Calculated properties

1. Ti2CuH2(100) surface (I4/mmm, No. 139), 9.3 Å film: DFT-HSE06 (remark: doubtful: it includes the strain energy of another functional's geometry) surface energy γ 1.84 J/m^2
2. Cd5Se3Te2(010) surface (R3m, No. 160), 6.6 Å film: DFT-HSE06 surface energy γ 0.28 J/m^2
3. ScSbSe(110) surface (P4/nmm, No. 129), 5.4 Å film: DFT-r2SCAN surface energy γ 0.48 J/m^2
4. TiMo(010) surface (Pmmn, No. 59), 4.7 Å film: EAM (force field) surface energy γ 1.97 J/m^2
5. ScAuAg(110) surface (I4mm, No. 107), 7.4 Å film: PET-OMat-S (machine-learned potential) surface energy γ 1.02 J/m^2
6. MnCo3Ga2(010) surface (Cmmm, No. 65), 11.9 Å film: DFT-HSE06 (remark: doubtful: it includes the strain energy of another functional's geometry) surface energy γ 1.02 J/m^2
7. BaRuZnP(100) surface (P4/nmm, No. 129), 5.9 Å film: DFT-PBEsol surface energy γ 1.01 J/m^2
8. UHg2 (P6/mmm), (10-10) surface, 8.8 Å film: DFT-r2SCAN (remark: doubtful: it includes the strain energy of another functional's geometry) surface energy γ 0.95 J/m^2
9. Tl2PdClBr3(010) surface (Amm2, No. 38), 20.2 Å film: PET-OMat-S (machine-learned potential) surface energy γ 0.12 J/m^2
10. RuCoNi2(11-20) surface (P-6m2, No. 187), 5.1 Å film: BEEF-vdW (remark: doubtful: it includes the strain energy of another functional's geometry) surface energy γ 2.45 J/m^2
11. LaHfRh2(110) surface (P4/mmm, No. 123), 9.2 Å film: DFT-PBEsol surface energy γ 1.22 J/m^2
12. WRhPt(110) surface (I4mm, No. 107), 9.7 Å film: DFT (LDA) (remark: doubtful: it includes the strain energy of another functional's geometry) surface energy γ 3.37 J/m^2
13. barium hexafluorozirconate(110) surface (Cmme, No. 67), 15.8 Å film: DFT-PBEsol surface energy γ 0.31 J/m^2
14. Ga6Sn (P4/nbm), (101) surface, 9.4 Å film: SCAN+rVV10 (remark: doubtful: it includes the strain energy of another functional's geometry) surface energy γ 0.61 J/m^2
15. Y4ScAg5(110) surface (P4/mmm, No. 123), 9.9 Å film: DFT (LDA) (remark: doubtful: it includes the strain energy of another functional's geometry) surface energy γ 1.23 J/m^2
16. InVSe2(11-20) surface (P-6m2, No. 187), 6.6 Å film: DFT-r2SCAN surface energy γ 0.72 J/m^2
17. Ga3Al2NP4 (Cm), (010) surface, 3.7 Å film: PBEsol+D3(BJ) (remark: doubtful: it includes the strain energy of another functional's geometry) surface energy γ 1.02 J/m^2
18. CaPd2Au4(101) surface (I4/mmm, No. 139), 12.7 Å film: DFT-HSE06 (remark: doubtful: it includes the strain energy of another functional's geometry) surface energy γ 1.03 J/m^2
19. TiMnIrZn(110) surface (F-43m, No. 216), 4.2 Å film: DFT-PBEsol (remark: doubtful) surface energy γ 2.01 J/m^2
20. RaAg2SnS4 (I222), (010) surface, 3.6 Å film: HSE12s (remark: doubtful: it includes the strain energy of another functional's geometry) surface energy γ 0.23 J/m^2
21. RhCo4(101) surface (I4/mmm, No. 139), 10.1 Å film: BEEF-vdW (remark: doubtful: it includes the strain energy of another functional's geometry) surface energy γ 2.33 J/m^2
22. TiPdNiAu (I-4m2), (100) surface, 5.8 Å film: DFT-r2SCAN surface energy γ 2.11 J/m^2
23. Sn2NiF6 (P-3), (10-10) surface, 10.1 Å film: SevenNet-0 (machine-learned potential) surface energy γ 0.24 J/m^2
24. Pt2NiCu9(0001) surface (P-3m1, No. 164), 18.8 Å film: DFT (LDA) (remark: doubtful: it includes the strain energy of another functional's geometry) surface energy γ 2.09 J/m^2